Calculated properties

At the HISS level, trigonal Pb2SrTe3 [P-3m1] shows a calculated bandgap energy of 1.87 eV.
According to PET-MAD-S 1.6 (machine-learned potential), vanadium substituting for tantalum in tetragonal ordered Hf0.5Zr0.5TaGe [I4mm] (on 1 of 10 sublattice sites) has a ΔE_sub of -0.20 eV.
According to DFT-PBEsol, the (110) surface of triclinic ThCs2H2S4 [P-1] (film thickness 9.8 Å) has a calculated bandgap energy of 2.54 eV.
According to DFT-r2SCAN, neutral interstitial oxygen (O_i) in tetragonal Al2ZnY3 [P4/mmm] (24-atom supercell) has an average DOS within approximately ±0.4 eV of the Fermi level of 0.468 states/eV per atom.
According to DFT-r2SCAN, a neutral Nb-on-Rh antisite (site 2 of 2) in HfNbRh6 [P4/mmm] (32-atom cell, from the pure elements) has a formation energy E_f of 0.85 eV.
At the DSH level, Te substituting for S in Pb3SSe2 [C2/c] (1 in 6) shows a calculated largest gap near E_F of 0.754 eV and a calculated E_LUMO − E_HOMO of 0.754 eV.
According to DFT-r2SCAN, orthorhombic ordered Sn1.5Si1.5C [Pmm2] has a cell volume per atom of 19.4 Å3/atom.
At the DFT-PBEsol level, the (001) surface of RhInO3 perovskite (film thickness 10.5 Å) shows a specific surface energy of 1.52 J/m².